HfMgO3 (R3c) | DFT (PBEsol) | bulk modulus 171 GPa
Sr3CaO4 (Pm-3m) | r2SCAN meta-GGA | lowest optical phonon at the zone centre (negative if imaginary) 87.29 cm⁻¹
CuPdMgSi (F-43m) | GAM (remark: without LO-TO splitting) | highest zone-center phonon 333 cm-1
ZnNaCsO2 (C2/c) | optB88-vdW (remark: doubtful: it includes the strain energy of another functional's geometry) | formation energy -1.6 eV/atom